We ran GGA-PBEsol on PtAuSn$_2$ intermetallic (space group P$\bar{3}$m1) and found that its DOS within ~0.2 eV of E$_F$ is 0.438 states/eV per atom and its average v$_F$ is 7.779 10⁵ m/s.